orthorhombic CsErZnSe3 (space group Cmcm), erbium antisite on the cesium site (ErCs), in the growth that favours it most; r2SCAN+rVV10 with HSE06 band edges; formation energy (E_F = E_g/2) 2.57 eV
monoclinic BaCF (space group C2/m), (001) surface plane, F termination above Ba, from the bulk band edges; r²SCAN; CBM depth below vacuum 1.2 eV
orthorhombic Tl2PdSe2 (space group Pbam), (110) surface plane, Tl termination above Se and Tl; r2SCAN+rVV10; directionally averaged tensile surface stress 0.8 N/m
Zr2Ga3 (space group Fdd2), dilute Cu solute; r²SCAN (remark: it replaces Ga; with a chemical potential of -0.53 eV for the replaced atom); heat of solution ΔH_sol from the pure element 0.24 eV
rhombohedral ordered Mg0.8Zn0.2Se (space group R3m), nitrogen atom occupying a selenium lattice site (NSe), site 3a at 0 0 0.75; r2SCAN+rVV10 with HSE06 band edges (remark: further charges may be stable); unpaired-spin count for q = 0 1; unpaired-spin count for q = -1 0.00
HfO2 (space group Pca21), F on O's site next to a vacancy of Hf; HSE06 (remark: F_O–v_Hf(-5) may not be converged; F_O–v_Hf can rearrange into a lower defect); trap level E_t − E_v (5-/3-) 6.07 eV; trap depth E_c − E_t (5-/3-) 0.02 eV
orthorhombic YPdGa (space group Pnma), (100) surface plane, Y termination above Ga; r²SCAN; perpendicular relaxation of the outermost yttrium atoms away from the slab's central plane -0.29 Å
Ti6SiN4 (space group Cmcm), (010) surface, ending in 2 Ti over Si; r²SCAN; perpendicular relaxation of the outermost titanium atoms away from the slab's central plane -0.22 Å
rhombohedral Ca3(BO3)2 (space group R-3c), nitrogen atom occupying an oxygen lattice site (NO), in the growth that favours it most; r2SCAN with HSE06 band edges; charge-state +2 formation energy (E_F at the VB maximum) 1.19 eV; charge-state +1 formation energy (E_F at the VB maximum) 1.61 eV; charge-state 0 formation energy (E_F at the VB maximum) 2.37 eV; charge-state -1 formation energy (E_F at the VB maximum) 5.17 eV
triclinic C14H14N12O6Zn (space group P-1), nitrogen vacancy defect (VN), site 2i at 0.0 0.1 0.24; r2SCAN+rVV10 with HSE06 band edges (remark: further charges may be stable); zero-phonon line for hole capture in charge state -1 2.81 eV; d_FC (hole capture, initial charge state -1) 0.41 eV; mean phonon energy ħω for hole capture at q = -1 127 meV; classical energy barrier for hole capture by multiphonon emission at charge -1 3.48 eV; emission peak energy for radiative hole capture in charge state -1 2.40 eV; emission FWHM at 300 K for hole capture in charge state -1 0.54 eV
monoclinic GdTaO4 (space group P2/c), (001) surface plane, O termination above O and GdTa; r²SCAN; perpendicular relaxation of the outermost oxygen atoms away from the slab's central plane -0.21 Å
Sm2ErYP4 (space group P2/m); r²SCAN (remark: 4f levels left out); calculated energy band gap 0.0 eV
beta-Ga2O3 (space group C2/m), Ca on Ga's site next to a vacancy of Ga; r²SCAN (remark: Ca_Ga–v_Ga(-3) may not be converged; Ca_Ga–v_Ga can rearrange into a lower defect); trap level E_t − E_v (3-/-) 1.53 eV
monoclinic BaMo3O10 (space group P2_1/c), molybdenum self-interstitial (Mo_{i}), in the growth that favours it most; r2SCAN with HSE06 band edges; formation energy (E_F = E_g/2) -0.43 eV
trigonal Ti9O2N4 (space group P-3c1), (11-23) surface plane, a half layer of O2N4 termination above 9 Ti; r²SCAN; specific surface energy 2.1 J m-2
Zn0.125Mg0.875TiO3 (space group R-3), random alloy; r²SCAN; cell volume per atom 10 Å3/atom